With BLYP, we obtain for Ru3Si [Fm-3m] a density of electronic states g(E) within roughly 0.2 eV on either side of the Fermi level of 1.369 states/eV per atom, an average vF of 2.366 10⁵ m/s, a spin polarisation near the Fermi level of 7.36 % and a maximum local spin moment of 0.939 μB. With DFT (LDA), we obtain for WTi [Fd-3m, No. 227] (using the VW cell parameters) a density of electronic states g(E) within roughly 0.2 eV on either side of the Fermi level of 1.325 states/eV per atom and an average vF of 4.709 10⁵ m/s. With DFT-r2SCAN, we obtain for Hf2ZrAl [P4/mmm] a density of electronic states g(E) within roughly 0.2 eV on either side of the Fermi level of 0.770 states/eV per atom, an average vF of 2.816 10⁵ m/s, a directionally averaged bare plasma frequency of 3.682 eV, a ħω_p,ab of 3.593 eV, an ωp ∥ c of 3.855 eV and an orientation-averaged ρλ product of 14.11 10⁻¹⁶ Ω m². With SCAN, we obtain for Cu2Pt [Fm-3m, No. 225] (using the PtAl2 cell parameters) a density of electronic states g(E) within roughly 0.2 eV on either side of the Fermi level of 0.447 states/eV per atom and an average vF of 3.086 10⁵ m/s.